First-principles data

He–Cu pair (neutral atoms, isolated), lowest-energy state found, ratio of the interatomic potential to the unscreened nuclear repulsion
functional: scalar-relativistic r2SCAN
remark: not checked against measurements
Coulomb screening function at an internuclear distance of 0.6 Å: 0.0504
Coulomb screening function at an internuclear distance of 0.7 Å: 0.0346
Coulomb screening function at an internuclear distance of 0.8 Å: 0.0234
Coulomb screening function at an internuclear distance of 0.9 Å: 0.0154
Coulomb screening function at an internuclear distance of 1 Å: 0.0101
Coulomb screening function at an internuclear distance of 1.1 Å: 0.00656

H–Ne pair (neutral atoms, isolated), lowest-energy state found, ratio of the interatomic potential to the unscreened nuclear repulsion
functional: scalar-relativistic r2SCAN
remark: not checked against measurements
Coulomb screening function at an internuclear distance of 0.6 Å: 0.0582
Coulomb screening function at an internuclear distance of 0.7 Å: 0.0424
Coulomb screening function at an internuclear distance of 0.8 Å: 0.0336
Coulomb screening function at an internuclear distance of 0.9 Å: 0.0278
Coulomb screening function at an internuclear distance of 1 Å: 0.0231
Coulomb screening function at an internuclear distance of 1.1 Å: 0.0189

Mg–Te pair (neutral atoms, isolated), lowest-energy state found, ratio of the interatomic potential to the unscreened nuclear repulsion
functional: scalar-relativistic r2SCAN
remark: not checked against measurements
Coulomb screening function at an internuclear distance of 0.6 Å: 0.0467
Coulomb screening function at an internuclear distance of 0.7 Å: 0.0339
Coulomb screening function at an internuclear distance of 0.8 Å: 0.0240
Coulomb screening function at an internuclear distance of 0.9 Å: 0.0168
Coulomb screening function at an internuclear distance of 1 Å: 0.0118
Coulomb screening function at an internuclear distance of 1.1 Å: 0.00848

pair of neutral Ne atoms in vacuum, lowest-energy state found, ratio of the interatomic potential to the unscreened nuclear repulsion
functional: scalar-relativistic r2SCAN
remark: this method missed its lab check on noble gases' repulsion below 80 eV
Coulomb screening function at an internuclear distance of 0.8 Å: 0.0369
Coulomb screening function at an internuclear distance of 0.9 Å: 0.0313
Coulomb screening function at an internuclear distance of 1 Å: 0.0249
Coulomb screening function at an internuclear distance of 1.1 Å: 0.0181
Coulomb screening function at an internuclear distance of 1.2 Å: 0.0126
Coulomb screening function at an internuclear distance of 1.3 Å: 0.00859

Rh–Lu pair (neutral atoms, isolated), lowest-energy state found, ratio of the interatomic potential to the unscreened nuclear repulsion
functional: scalar-relativistic r2SCAN
remark: not checked against measurements
Coulomb screening function at an internuclear distance of 1.4 Å: 0.000725
Coulomb screening function at an internuclear distance of 1.5 Å: 0.000388
Coulomb screening function at an internuclear distance of 1.6 Å: 0.000159
Coulomb screening function at an internuclear distance of 1.8 Å: -9.64e-05
Coulomb screening function at an internuclear distance of 2 Å: -0.000200

an isolated pair of neutral Ag and Tl atoms, lowest electronic state found, the interaction energy over the bare nuclei's repulsion
functional: scalar-relativistic r2SCAN
remark: not checked against measurements
Coulomb screening function at an internuclear distance of 0.9 Å: 0.00823
Coulomb screening function at an internuclear distance of 1 Å: 0.00585
Coulomb screening function at an internuclear distance of 1.1 Å: 0.00417

Ga–Tc pair (neutral atoms, isolated), lowest-energy state found, ratio of the interatomic potential to the unscreened nuclear repulsion
functional: scalar-relativistic r2SCAN
remark: not checked against measurements
Coulomb screening function at an internuclear distance of 0.3 Å: 0.132
Coulomb screening function at an internuclear distance of 0.35 Å: 0.103
Coulomb screening function at an internuclear distance of 0.4 Å: 0.0818
Coulomb screening function at an internuclear distance of 0.45 Å: 0.0660
Coulomb screening function at an internuclear distance of 0.5 Å: 0.0539
Coulomb screening function at an internuclear distance of 0.6 Å: 0.0339

an isolated pair of neutral Mg and Bi atoms, lowest electronic state found, the interaction energy over the bare nuclei's repulsion
functional: scalar-relativistic r2SCAN
remark: not checked against measurements
Coulomb screening function at an internuclear distance of 0.6 Å: 0.0356
Coulomb screening function at an internuclear distance of 0.7 Å: 0.0251
Coulomb screening function at an internuclear distance of 0.8 Å: 0.0182
Coulomb screening function at an internuclear distance of 0.9 Å: 0.0130

Cu–Zr pair (neutral atoms, isolated), lowest-energy state found, ratio of the interatomic potential to the unscreened nuclear repulsion
functional: scalar-relativistic r2SCAN
remark: not checked against measurements
Coulomb screening function at an internuclear distance of 0.25 Å: 0.175
Coulomb screening function at an internuclear distance of 0.3 Å: 0.135
Coulomb screening function at an internuclear distance of 0.35 Å: 0.106
Coulomb screening function at an internuclear distance of 0.4 Å: 0.0842
Coulomb screening function at an internuclear distance of 0.45 Å: 0.0674
Coulomb screening function at an internuclear distance of 0.5 Å: 0.0547

Ge–Cd pair (neutral atoms, isolated), lowest-energy state found, ratio of the interatomic potential to the unscreened nuclear repulsion
functional: scalar-relativistic r2SCAN
remark: not checked against measurements
Coulomb screening function at an internuclear distance of 0.3 Å: 0.128
Coulomb screening function at an internuclear distance of 0.4 Å: 0.0805
Coulomb screening function at an internuclear distance of 0.45 Å: 0.0647
Coulomb screening function at an internuclear distance of 0.5 Å: 0.0511
Coulomb screening function at an internuclear distance of 0.6 Å: 0.0331
Coulomb screening function at an internuclear distance of 0.7 Å: 0.0228

Sn–La pair (neutral atoms, isolated), lowest-energy state found, ratio of the interatomic potential to the unscreened nuclear repulsion
functional: scalar-relativistic r2SCAN
remark: not checked against measurements; r2SCAN's free La atom has a configuration that isn't the lowest in CCSD(T)
Coulomb screening function at an internuclear distance of 2 Å: 0.000250
Coulomb screening function at an internuclear distance of 2.2 Å: 3.59e-05
Coulomb screening function at an internuclear distance of 2.4 Å: -7.99e-05
Coulomb screening function at an internuclear distance of 2.6 Å: -0.000133

an isolated pair of neutral Br and Hf atoms, lowest electronic state found, the interaction energy over the bare nuclei's repulsion
functional: scalar-relativistic r2SCAN
remark: not checked against measurements; lacks spin-orbit coupling, which matters here
Coulomb screening function at an internuclear distance of 1.1 Å: 0.00394
Coulomb screening function at an internuclear distance of 1.2 Å: 0.00281
Coulomb screening function at an internuclear distance of 1.3 Å: 0.00199
Coulomb screening function at an internuclear distance of 1.4 Å: 0.00138
Coulomb screening function at an internuclear distance of 1.5 Å: 0.000917
Coulomb screening function at an internuclear distance of 1.6 Å: 0.000575

Be–V pair (neutral atoms, isolated), lowest-energy state found, ratio of the interatomic potential to the unscreened nuclear repulsion
functional: scalar-relativistic r2SCAN
remark: not checked against measurements
Coulomb screening function at an internuclear distance of 0.3 Å: 0.201
Coulomb screening function at an internuclear distance of 0.35 Å: 0.161
Coulomb screening function at an internuclear distance of 0.4 Å: 0.131
Coulomb screening function at an internuclear distance of 0.45 Å: 0.108
Coulomb screening function at an internuclear distance of 0.5 Å: 0.0912

S–As pair (neutral atoms, isolated), lowest-energy state found, ratio of the interatomic potential to the unscreened nuclear repulsion
functional: scalar-relativistic r2SCAN
remark: not checked against measurements
Coulomb screening function at an internuclear distance of 1.1 Å: 0.00824
Coulomb screening function at an internuclear distance of 1.2 Å: 0.00564
Coulomb screening function at an internuclear distance of 1.3 Å: 0.00361
Coulomb screening function at an internuclear distance of 1.4 Å: 0.00207
Coulomb screening function at an internuclear distance of 1.5 Å: 0.000951
Coulomb screening function at an internuclear distance of 1.6 Å: 0.000154

As–Tl pair (neutral atoms, isolated), lowest-energy state found, ratio of the interatomic potential to the unscreened nuclear repulsion
functional: scalar-relativistic r2SCAN
remark: not checked against measurements; lacks spin-orbit coupling, which matters here
Coulomb screening function at an internuclear distance of 1.8 Å: 0.000231
Coulomb screening function at an internuclear distance of 2 Å: 6.14e-05
Coulomb screening function at an internuclear distance of 2.2 Å: -4e-05
Coulomb screening function at an internuclear distance of 2.4 Å: -8.79e-05

Cr–Ga pair (neutral atoms, isolated), lowest-energy state found, ratio of the interatomic potential to the unscreened nuclear repulsion
functional: scalar-relativistic r2SCAN
remark: not checked against measurements
Coulomb screening function at an internuclear distance of 1.2 Å: 0.00436
Coulomb screening function at an internuclear distance of 1.3 Å: 0.00304
Coulomb screening function at an internuclear distance of 1.4 Å: 0.00212
Coulomb screening function at an internuclear distance of 1.5 Å: 0.00148
Coulomb screening function at an internuclear distance of 1.6 Å: 0.00101
Coulomb screening function at an internuclear distance of 1.8 Å: 0.000387

V–Rh pair (neutral atoms, isolated), lowest-energy state found, ratio of the interatomic potential to the unscreened nuclear repulsion
functional: scalar-relativistic r2SCAN
remark: not checked against measurements; r2SCAN's free V atom has a configuration that isn't the lowest in CCSD(T)
Coulomb screening function at an internuclear distance of 0.9 Å: 0.0105
Coulomb screening function at an internuclear distance of 1 Å: 0.00690
Coulomb screening function at an internuclear distance of 1.1 Å: 0.00445
Coulomb screening function at an internuclear distance of 1.2 Å: 0.00276
Coulomb screening function at an internuclear distance of 1.3 Å: 0.00159
Coulomb screening function at an internuclear distance of 1.4 Å: 0.000799

an isolated pair of neutral S and In atoms, lowest electronic state found, the interaction energy over the bare nuclei's repulsion
functional: scalar-relativistic r2SCAN
remark: not checked against measurements; the basis may hold a barely bound electron too tightly
Coulomb screening function at an internuclear distance of 0.45 Å: 0.0773

an isolated pair of neutral Mg and Ga atoms, lowest electronic state found, the interaction energy over the bare nuclei's repulsion
functional: scalar-relativistic r2SCAN
remark: not checked against measurements
Coulomb screening function at an internuclear distance of 0.2 Å: 0.266
Coulomb screening function at an internuclear distance of 0.25 Å: 0.211
Coulomb screening function at an internuclear distance of 0.3 Å: 0.166
Coulomb screening function at an internuclear distance of 0.35 Å: 0.131
Coulomb screening function at an internuclear distance of 0.4 Å: 0.105
Coulomb screening function at an internuclear distance of 0.45 Å: 0.0844

Li–B pair (neutral atoms, isolated), lowest-energy state found, ratio of the interatomic potential to the unscreened nuclear repulsion
functional: scalar-relativistic r2SCAN
remark: not checked against measurements
Coulomb screening function at an internuclear distance of 0.05 Å: 0.763
Coulomb screening function at an internuclear distance of 0.07 Å: 0.692
Coulomb screening function at an internuclear distance of 0.1 Å: 0.608
Coulomb screening function at an internuclear distance of 0.125 Å: 0.552
Coulomb screening function at an internuclear distance of 0.15 Å: 0.504
Coulomb screening function at an internuclear distance of 0.2 Å: 0.423

Ar–Hf pair (neutral atoms, isolated), lowest-energy state found, ratio of the interatomic potential to the unscreened nuclear repulsion
functional: scalar-relativistic r2SCAN
remark: not checked against measurements
Coulomb screening function at an internuclear distance of 0.7 Å: 0.0212
Coulomb screening function at an internuclear distance of 0.8 Å: 0.0148
Coulomb screening function at an internuclear distance of 0.9 Å: 0.0105

Ni–Tc pair (neutral atoms, isolated), lowest-energy state found, ratio of the interatomic potential to the unscreened nuclear repulsion
functional: scalar-relativistic r2SCAN
remark: not checked against measurements
Coulomb screening function at an internuclear distance of 0.3 Å: 0.134
Coulomb screening function at an internuclear distance of 0.35 Å: 0.105
Coulomb screening function at an internuclear distance of 0.4 Å: 0.0832
Coulomb screening function at an internuclear distance of 0.45 Å: 0.0667
Coulomb screening function at an internuclear distance of 0.5 Å: 0.0543
Coulomb screening function at an internuclear distance of 0.6 Å: 0.0352

Sn–Au pair (neutral atoms, isolated), lowest-energy state found, ratio of the interatomic potential to the unscreened nuclear repulsion
functional: scalar-relativistic r2SCAN
remark: not checked against measurements
Coulomb screening function at an internuclear distance of 0.4 Å: 0.0603
Coulomb screening function at an internuclear distance of 0.45 Å: 0.0473
Coulomb screening function at an internuclear distance of 0.5 Å: 0.0379
Coulomb screening function at an internuclear distance of 0.6 Å: 0.0254
Coulomb screening function at an internuclear distance of 0.7 Å: 0.0171
Coulomb screening function at an internuclear distance of 0.8 Å: 0.0116

an isolated pair of neutral Mn and Co atoms, lowest electronic state found, the interaction energy over the bare nuclei's repulsion
functional: scalar-relativistic r2SCAN
remark: not checked against measurements
Coulomb screening function at an internuclear distance of 0.6 Å: 0.0348
Coulomb screening function at an internuclear distance of 0.7 Å: 0.0220